At the RPBE//rev-vdW-DF2 level, the elementary step Ru(acac)2(CO)$_2$(ads) → Ru(acac)(CO)$_2$(ads) + acac(ads) on CH$_3$-precovered Ru(0001) (5.0 CH$_3$/nm²) (1.59 nm² cell, acac: acetylacetonate) (remark: any barrier to entering the layer is left out) shows an energy of the transition state relative to the gas-phase reactant of 3.50 eV.
At the optB88-vdW//rev-vdW-DF2 level, Ir(hfac)(CO)$_2$* → Ir(CF$_3$C(O)CC(CF$_3$)O)(CO)$_2$* + H* on Ir(111) with 5.6 NH nm⁻² preadsorbed (1.61 nm² cell, hfac: hexafluoroacetylacetonate) (remark: the same calculation in rev-vdW-DF2 missed its lab check on clean surfaces' barriers; the layer has a lower arrangement that the search missed; the barrier may be too high, as the path starts above the reactants' lowest state; counts from the reactant's rearranged layer; the top may be too high, as its layer is in a higher form than the reactant's; the search may have missed a lower arrangement of the layer) shows an energy of the transition state relative to the gas-phase reactant of -0.70 eV and an energy of the transition state less that on the clean surface, both relative to the gas of 0.97 eV.